Calculated properties

Calculations on FeH2Cl2 (Cccm) with r²SCAN+U+rVV10 yield a field gradient Vzz (Fe) of 18.1 ×10²¹ V/m², a field gradient's asymmetry (Fe) of 0.49, a field gradient Vzz (H) of 3.21 ×10²¹ V/m², a field gradient's asymmetry (H) of 0.01, a quadrupole coupling size (H) of 0.222 MHz and a highest NQR line (H) of 0.167 MHz.

With r2SCAN, we obtain for Li4TiOsO6 (No. 5) a field gradient Vzz (Ti) of 2.07 ×10²¹ V/m², a field gradient's asymmetry (Ti) of 0.11, a quadrupole coupling size (Ti) of 12.4 MHz and a highest NQR line (Ti) of 2.64 MHz.

Calculations on TlNp6O18 (P1) with r²SCAN+U yield a field gradient Vzz (Tl) of -7.62 ×10²¹ V/m² and a field gradient's asymmetry (Tl) of 0.21.

Calculations on Tl2ZnFeF6 (No. 71) with r²SCAN+U yield a field gradient Vzz (Fe) of 20.3 ×10²¹ V/m² and a field gradient's asymmetry (Fe) of 0.12.

With r2SCAN, we obtain for Gd(IO3)3 (No. 14) a field gradient Vzz (Gd) of 11.4 ×10²¹ V/m², a field gradient's asymmetry (Gd) of 0.59, a quadrupole coupling size (Gd) of 349 MHz and a highest NQR line (Gd) of 184 MHz.

Calculations on V2MoGe (No. 131) with r2SCAN yield a field gradient Vzz (V) of -1.16 ×10²¹ V/m², a field gradient's asymmetry (V) of 0.31, a quadrupole coupling size (V) of 1.46 MHz, a highest NQR line (V) of 0.309 MHz, a field gradient Vzz (Mo) of 4.51 ×10²¹ V/m² and a field gradient's asymmetry (Mo) of 0.00.

With r²SCAN+rVV10, we obtain for Cs2Li4BiSb (No. 25) a field gradient Vzz (Bi) of 15.6 ×10²¹ V/m², a field gradient's asymmetry (Bi) of 0.59, a quadrupole coupling size (Bi) of 159 MHz, a highest NQR line (Bi) of 25.7 MHz, a field gradient Vzz (Sb) of 6.13 ×10²¹ V/m² and a field gradient's asymmetry (Sb) of 0.30.

With r2SCAN, we obtain for InMoSbO6 (No. 102) a field gradient Vzz (In) of 6.85 ×10²¹ V/m², a field gradient's asymmetry (In) of 0.26, a quadrupole coupling size (In) of 128 MHz, a highest NQR line (In) of 21.2 MHz, a field gradient Vzz (Mo) of -14.3 ×10²¹ V/m² and a field gradient's asymmetry (Mo) of 0.53.

With r2SCAN, we obtain for Ra2LaPtO6 (No. 225) a field gradient Vzz (Ra) of 0.00 ×10²¹ V/m², a field gradient Vzz (La) of 0.00 ×10²¹ V/m², a field gradient Vzz (Pt) of 0.00 ×10²¹ V/m², a field gradient Vzz (O) of 9.31 ×10²¹ V/m², a field gradient's asymmetry (O) of 0.00 and a quadrupole coupling size (O) of 5.76 MHz.

With r2SCAN, we obtain for Mg2InCr3S8 (R-3m) a field gradient Vzz (Mg) of -0.144 ×10²¹ V/m², a field gradient's asymmetry (Mg) of 0.00, a quadrupole coupling size (Mg) of 0.695 MHz, a highest NQR line (Mg) of 0.208 MHz, a field gradient Vzz (In) of -2.92 ×10²¹ V/m² and a field gradient's asymmetry (In) of 0.00.

Calculations on RuIr (Pmmn) with r2SCAN yield a field gradient Vzz (Ru) of 0.17 ×10²¹ V/m², a field gradient's asymmetry (Ru) of 0.29, a quadrupole coupling size (Ru) of 1.91 MHz and a highest NQR line (Ru) of 0.562 MHz.

Calculations on Nd3FeGaS7 (No. 173) with r2SCAN yield a field gradient Vzz (Fe) of 15.5 ×10²¹ V/m², a field gradient's asymmetry (Fe) of 0.09, a field gradient Vzz (Ga) of -0.42 ×10²¹ V/m², a field gradient's asymmetry (Ga) of 0.34, a quadrupole coupling size (Ga) of 1.75 MHz and a highest NQR line (Ga) of 0.894 MHz.